DFT results

At the DFT (r2SCAN) level, the (10-10) surface of Pb2SnS2Se [P-3m1] (10.9 Å film) shows a theoretical band gap of 0.91 eV. At the DFT (r2SCAN) level, the (10-11) surface of Ta₆V₇ [R-3m] (film 8.5 angstroms in thickness) shows an average nearest-neighbor distance of 2.577 angstrom, a distance between the top and bottom atomic planes of the slab of 7.721 angstrom and a closest atom–atom distance of 2.235 angstrom. At the DFT (r2SCAN) level, CaHf4S8 [R-3m] shows a density of electronic states g(E) within roughly 0.4 eV on either side of the Fermi level of 0.316 states/eV per atom. According to DFT-PBEsol, Cd₇HgSe₇Te [P3m1] has an E_form of -0.49 eV atom⁻¹. At the HSE12s level, the (10-10) surface of ScHf₂Rh₄Zn [R-3m] (film 3.9 angstroms in thickness) shows a density of electronic states g(E) within roughly 0.2 eV on either side of the Fermi level of 0.433 states/eV per atom. At the DFT-PBEsol level, SbAs₃Ag₄Se₈ [R-3m] shows a density of electronic states g(E) within roughly 0.4 eV on either side of the Fermi level of 0.191 states/eV per atom and a highest Γ-point phonon frequency of the simulation cell of 187.3 cm⁻¹. According to DFT (LDA), the La(Ca) defect in CaTaAs₂ [R-3m] (1 out of 7) has a density of electronic states g(E) within roughly 0.4 eV on either side of the Fermi level of 0.465 states/eV per atom. According to DFT (r2SCAN), the Mn(Ga) defect in MAX-phase Ti₂GaC (1 out of 8) has an energy of substitution of 1.59 eV. At the DFT (r2SCAN) level, the (001) surface of HfAgZn [P4/nmm] (film 10.7 angstroms in thickness) shows an average nearest-neighbor distance of 2.754 angstrom, a distance between the top and bottom atomic planes of the slab of 8.492 angstrom and a closest atom–atom distance of 2.716 angstrom. According to DFT-PBEsol, ScVB₄ [P6/mmm] has a mean atomic volume of 8.6 Å3/atom. According to PBEsol+DMFT, a (100)-oriented film of LaPdGaAl₂ (thickness ≈ 9 Å, indexed as {100} in the underlying tetragonal cell, In substituted for the outermost Al) has a maximum long-time d-shell magnetic moment in the paramagnetic phase of 0.013 μB, a largest instantaneous d-shell moment m_inst of 0.700 μB and a mass enhancement m*/m of 1.002. At the DFT-PBEsol level, the Sc(Al)⁰ defect in Sc₃AlN₄ [P2/m] (32-atom host supercell) shows a theoretical energy gap between occupied and unoccupied states of 0.065 eV. According to DFT-PBEsol, MgAlInSnO₆ [R3] (remark: doubtful) has a reciprocal of the direction-averaged inverse hole effective mass of 1.702 m_0. At the DFT (r2SCAN) level, CaNi2Pd2Ga6 [Amm2] shows a bulk modulus K of 115 GPa. According to SevenNet-l3i5 (machine-learned potential), ScNbAs [Fmmm] has a mean atomic volume of 19.0 Å3/atom. According to r²SCAN+rVV10, Mg₅Ag₄Cu [P4/mmm] (remark: doubtful) has a density of electronic states g(E) within roughly 0.4 eV on either side of the Fermi level of 0.255 states/eV per atom. According to AM05, Hf₂Si [I4/mcm] has a density of electronic states g(E) within roughly 0.4 eV on either side of the Fermi level of 0.482 states/eV per atom. At the HSE12s level, the (100) surface of SrCaNb₂O₆ [I-42m] (film 8.4 angstroms in thickness) shows a vacuum work function of 2.63 eV. At the hybrid DFT (HSE06) level, the Mn(W) defect in Ta₃W₂Ru [P4/mmm] (1 out of 8) shows a density of electronic states g(E) within roughly 0.4 eV on either side of the Fermi level of 0.372 states/eV per atom. At the DFT-PBEsol level, the Cu(Ag) defect (site 1 of 2) in Ag₂HgBr₂I₂ [C2] (1 out of 10) shows an energy of substitution of 0.13 eV. According to TASK, Si substituting for O in AgNCO [Cmcm] (12.5% Si) has a net spin magnetization integrated over the cell of 1.998 μB and a maximum local spin moment of 0.362 μB. According to DFT (r2SCAN), a neutral Si vacancy (site 1 of 8) in SnSi8C [Cm] (30-atom cell, from the pure elements) (remark: doubtful: a reported test of magnetic order or of stability may not show what is said of it) has an E_f of 1.06 eV. According to TM, V substituting for Nb (site 2 of 4) in Nb4MoCN4 [P3m1] (1 in 16) (remark: doubtful: it includes the strain energy of another functional's geometry) has an energy of substitution of 0.33 eV. At the DFT-PBEsol level, W4Mo5 [I4/mmm] shows a density of electronic states g(E) within roughly 0.2 eV on either side of the Fermi level of 0.543 states/eV per atom.